According to DFT-r2SCAN, Ca(SCN)2 (Pm) has a net magnetic moment of 0.0 μB/atom.

At the DFT-r2SCAN level, InO3Pr perovskite (remark: 4f moments left out) shows a net magnetic moment of 0.0 μB/atom.

At the r²SCAN+rVV10 level, triclinic GaSn2Te6Tl (P1, #1) shows a net magnetic moment of 0.0 μB/atom.

At the r²SCAN+rVV10 level, SrAs2 (P21/m) shows a net magnetic moment of 0.0 μB/atom.

According to DFT-r2SCAN, hexagonal CaIn2 (P6_3/mmc, #194) has a net magnetic moment of 0.0 μB/atom.

At the DFT-r2SCAN level, rhombohedral Mg2Rh4SnTl (R-3m, #166) shows a net magnetic moment of 0.0 μB/atom.

At the DFT-r2SCAN level, rhombohedral H2Zr (R-3m, #166) shows a net magnetic moment of 0.0 μB/atom.

According to r²SCAN+rVV10, rhombohedral Al3C3Y (R3m, #160) has a net magnetic moment of 0.0 μB/atom.

At the r²SCAN+rVV10 level, tetragonal AlSiTe2Zr2 (P-4m2, #115) shows a net magnetic moment of 0.0 μB/atom.

According to DFT-r2SCAN, tetragonal GeNbY (P4/nmm, #129) has a net magnetic moment of 0.2 μB/atom.

At the DFT-r2SCAN level, ScTiReC3 (P-6m2) shows a net magnetic moment of 0.0 μB/atom.

At the DFT-r2SCAN level, SmH2Cl (R-3m) (remark: 4f moments left out) shows a net magnetic moment of 0.0 μB/atom.